First-principles data

Task: estimate the BEEF-vdW, on RPBE's structures result for the Ge2Ru3O10 (100) surface (Cmmm) (slab: large).
Answer: adsorption energy of O by BEEF-vdW 3.61 eV, adsorption energy of OOH by BEEF-vdW 3.85 eV and adsorption energy of O less that of OOH by BEEF-vdW -0.24 eV

Q: What does BEEF-vdW, on RPBE's structures give for the RbTa8C4Se8 (0001) surface (P3m1)?
A: The adsorption energy of O by BEEF-vdW is 2.03 eV.

Task: estimate the BEEF-vdW, on RPBE's structures result for the (10-10) surface of Mn2AsTe (P-6m2) (slab: large).
Answer: adsorption energy of O by BEEF-vdW 0.08 eV

Task: estimate the BEEF-vdW, on RPBE's structures result for the Sc2GeS (10-14) surface (R-3m).
Answer: adsorption energy of O by BEEF-vdW -1.01 eV

Q: What does BEEF-vdW, on RPBE's structures give for the PbLa2Sb2Te3 (010) surface (Cmcm)?
A: The adsorption energy of O by BEEF-vdW is 0.60 eV.

Q: What does BEEF-vdW, on RPBE's structures give for the Zr3Si2S (001) surface (Pmmn) (slab: large)?
A: The adsorption energy of O by BEEF-vdW is -0.54 eV.

Q: What does BEEF-vdW, on RPBE's structures give for the (111) surface of IrCu2Zn (P4/mmm)?
A: The adsorption energy of O by BEEF-vdW is 0.41 eV, the adsorption energy of CO by BEEF-vdW is -2.33 eV and the adsorption energy of O less that of CO by BEEF-vdW is 2.74 eV.

Q: What does BEEF-vdW, on RPBE's structures give for the Hf2CuB3 (0001) surface (P-3m1) (slab: large)?
A: The adsorption energy of O by BEEF-vdW is -0.34 eV.

Task: estimate the BEEF-vdW, on RPBE's structures result for the tetragonal Nb4N3 (100) surface.
Answer: adsorption energy of O by BEEF-vdW -1.65 eV

Task: estimate the BEEF-vdW, on RPBE's structures result for the Sc2InB3 (0001) surface (P-3m1) (slab: large).
Answer: adsorption energy of O by BEEF-vdW 0.29 eV

Q: What does BEEF-vdW, on RPBE's structures give for the (10-14) surface of LuScAs2 (R-3m) (slab: large)?
A: The adsorption energy of O by BEEF-vdW is 0.14 eV.

Task: estimate the BEEF-vdW, on RPBE's structures result for the Y2Pd6B (10-11) surface (R-3m) (slab: large).
Answer: adsorption energy of O by BEEF-vdW 0.01 eV